DFT results

* ZnInGaO4 in R3m, B on the Ga site (B_{Ga}), chemically ordered cell, 1E20 defects/cc, each of charge +2, B relaxes away from the substitutional site, carrier scattering of phonons omitted: HSE06 (partly with r2SCAN force constants) + T-matrix and Boltzmann transport (remark: the same calculation in r2SCAN missed its lab check on dopants that give free carriers; the defect's scattering is probably a little low; the real, disordered material conducts heat much less well) mean phonon-defect scattering rate (2 THz) 52 ns⁻¹